First-principles data

arsenic(III) oxide (As2O3) (space group C2, #5) by r²SCAN+D4 → mass density 3.63 g/cm³, energy above the convex hull of competing phases 26 meV per atom [lab value: As2O3 (amorphous): density = 3.704 g/cm³]